formula  system  method  result
the first intermediate in the aqueous cleavage of the Sc-N bond of ScCl2(H2O)-NHSc(OH)2(H2O) (a cluster model of ScN) by HF2⁻  3 further explicit waters, etchant at 1 mol/L, a path on which the metal first binds the new group; at this point: with the bond whole and a new group other than water on the metal  ωB97M-V/SMD//B3LYP-D4  Sc-N Wiberg bond order (bond to the leaving group) 0.43; intrinsic atomic orbital charge on the central Sc 1.18 e; intrinsic atomic orbital charge on the leaving N -1.00 e; Sc-F Wiberg bond order (new bond) 0.64
transition state 2 of the aqueous-phase ScCl$_2$(H$_2$O)-NHSc(OH)$_2$(H$_2$O) + HCl reaction (Sc–N scission, cluster model of ScN)  3 further explicit waters, etchant at 1 mol/L, its parts already together, a path on which the metal first binds the new group; at this point: Sc-N breaks and H transfer  ωB97M-V/SMD//B3LYP-D4  Sc-N Wiberg bond order (bond to the leaving group) 0.20; intrinsic atomic orbital charge on the central Sc 1.06 e; intrinsic atomic orbital charge on the leaving N -0.94 e